DFT results

Calculations on NaCaAlF6 [P321] with r²SCAN yield a shear modulus of 26.1 GPa, a modulus of elasticity of 69.2 GPa, a lateral contraction ratio ν of 0.32, a density ρ of 2.92 g/cm^3, a bulk modulus B of 65.4 GPa and an elastic anisotropy index Aᵁ of 0.43.
Calculations on monoclinic C<sub>5</sub>H<sub>9</sub>Cl<sub>5</sub>MoNO<sub>2</sub> [P2<sub>1</sub>] with r2SCAN+rVV10 yield a shear modulus of 7.1 GPa, a modulus of elasticity of 18.1 GPa, a lateral contraction ratio ν of 0.28, a density ρ of 2.17 g/cm^3, a bulk modulus B of 13.2 GPa and an elastic anisotropy index Aᵁ of 0.64.
Calculations on Zr3CSb [Cmcm] with r²SCAN yield a shear modulus of 81.7 GPa, a modulus of elasticity of 205 GPa, a lateral contraction ratio ν of 0.26, a density ρ of 7.20 g/cm^3, a bulk modulus B of 139 GPa and an elastic anisotropy index Aᵁ of 0.50.
Experimentally, Ag2SO4 (Fddd) has a density of 5.45 g/cm³ (orthorhombic). Calculations on orthorhombic Ag2SO4 [Fddd] with r²SCAN yield a shear modulus of 10.9 GPa, a modulus of elasticity of 31.0 GPa, a lateral contraction ratio ν of 0.42, a density ρ of 5.41 g/cm^3, a bulk modulus B of 64.5 GPa and an elastic anisotropy index Aᵁ of 1.1.
Calculations on monoclinic Fe<sub>4</sub>OF<sub>6</sub> [C2/c] with r2SCAN+U yield a shear modulus of 37.7 GPa, a modulus of elasticity of 102 GPa, a lateral contraction ratio ν of 0.35, a density ρ of 4.62 g/cm^3, a bulk modulus B of 116 GPa and an elastic anisotropy index Aᵁ of 0.37.
With r²SCAN, we obtain for orthorhombic RhY<sub>2</sub>Si<sub>3</sub> [Fmmm] a shear modulus of 71.1 GPa, a modulus of elasticity of 176 GPa, a lateral contraction ratio ν of 0.24, a density ρ of 5.24 g/cm^3, a bulk modulus B of 108 GPa and an elastic anisotropy index Aᵁ of 0.44.
With r²SCAN, we obtain for hexagonal CrZr<sub>6</sub>Te<sub>2</sub> [P-62m] a shear modulus of 50.2 GPa, a modulus of elasticity of 130 GPa, a lateral contraction ratio ν of 0.30, a density ρ of 7.23 g/cm^3, a bulk modulus B of 105 GPa and an elastic anisotropy index Aᵁ of 0.46.
Calculations on tetragonal InCu<sub>2</sub>Sm<sub>2</sub> [P4/mbm] with r²SCAN yield a shear modulus of 27.2 GPa, a modulus of elasticity of 72.7 GPa, a lateral contraction ratio ν of 0.33, a density ρ of 8.19 g/cm^3, a bulk modulus B of 73.1 GPa and an elastic anisotropy index Aᵁ of 0.56.